Simulation summary

[MACE-MPA-0 (machine-learned potential)] Pd₉Ca₂Sb₄ (space group P3̄m1), neutral palladium interstitial (Pdᵢ), 45-atom cell, from the pure elements: defect formation energy = -0.41 eV
[DFT (r2SCAN)] Mo₂W₃NbC₃ (space group P3m1), neutral tungsten vacancy (V_{W}) (site 3 of 3), 36-atom cell, from the pure elements: defect formation energy = 2.22 eV
[SevenNet-0 (machine-learned potential)] Al₄Pt₃Rh (space group R3), neutral aluminum vacancy (V_{Al}) (next to 6 Al, 6 Pt and 1 Rh), 32-atom cell, from the pure elements: defect formation energy = 2.02 eV
[PET-OMAD-S (machine-learned potential)] Al₅Pt₄Rh (space group P4/m), neutral aluminum vacancy (V_{Al}) (14-fold site), 30-atom cell, from the pure elements (remark: doubtful: it relaxed to a cell whose proportions differ from the given one's by over 8%): defect formation energy = 1.33 eV
[hybrid DFT (HSE06)] LaZn2Al2 (space group I4/mmm), neutral La interstitial, 25-atom cell, from the pure elements (remark: doubtful: it includes the strain energy of another functional's geometry): defect formation energy = 6.77 eV
[PET-OMat-S (machine-learned potential)] Ga₃In₄Sb₇ (space group I4̄m2), neutral indium vacancy (V_{In}) (site 2 of 2), 28-atom cell, from the pure elements: defect formation energy = 2.03 eV
[DFT (r2SCAN)] Ti₂NbBa₃O₉ (space group P3̄m1), neutral niobium on the titanium site (Nb_{Ti}), 30-atom cell, from the pure elements: defect formation energy = 1.45 eV
[DFT (PBEsol)] Ge₃Si₂C₃ (space group Fmm2), neutral germanium on the silicon site (Ge_{Si}), 64-atom cell, from the pure elements: defect formation energy = 0.84 eV